Simulation summary

Ag11V12O36 (C2) | r²SCAN | theoretical density 4.60 g/cm^3 | ΔE vs. competing phases 16 meV/atom | atomization energy per atom 5.08 eV per atom | N(E_F) 0.21 per eV per atom
CoTi4(PO4)6 (R-3, No. 148) | r²SCAN+U | theoretical density 3.11 g/cm^3 | ΔE vs. competing phases -2 meV/atom
Cs6Ta5NbBrF35 (P1) | r²SCAN+rVV10 | theoretical density 4.91 g/cm^3 | ΔE vs. competing phases 10 meV/atom | atomization energy per atom 5.26 eV per atom
MoFeP (P4/nmm, No. 129) | r²SCAN | theoretical density 8.30 g/cm^3 | ΔE vs. competing phases 114 meV/atom | atomization energy per atom 4.92 eV per atom | N(E_F) 0.43 per eV per atom